DFT results

formula	system	theory	remark	ΔE on doping of the lowest split CBM level (minority spin) [eV]	spectral weight carried by the lowest level split from the bottom of the conduction band, for minority spin [%]	energy of the second-lowest minority-spin CBM-derived level relative to the undoped CBM [eV]	spectral weight of the second-lowest CBM-derived level (minority spin) [%]
4H-SiC (P63mc) with Al on 1.56% of the C sites (7.6×10²⁰ cm⁻³)	periodic array of neutral dopants, site beside 4 Si (hexagonal), at the undoped r2SCAN lattice, site symmetry 3m, no spin-orbit coupling	r2SCAN meta-GGA	not checked against measurements; another form is close in energy, and other methods may prefer it	-0.081	29	0.032	66